Calculated properties

Ga4PAs2Sb (P-4m2), neutral Sb vacancy, 32-atom cell, from the pure elements by DFT (PBEsol) => formation enthalpy 2.46 eV
orthorhombic Ti2TaRu3(010) surface (Cmmm, #65), thickness t = 6.5 Å by WC => near-Fermi-level density of states (DOS, window half-width ≈ 0.2 eV) 0.832 states/eV per atom